According to HISS, a Si dangling bond (backed by three O) with added F near the interface of SiO2 on Si0.5Ge0.5(001) strained to Si (3.2 Å into the amorphous SiO2 from interface 2) (remark: one site in one model; shallow levels aren't counted; a lower structure may be missing) has a stable charge across the gap of Si0.5Ge0.5 of 0.00 e.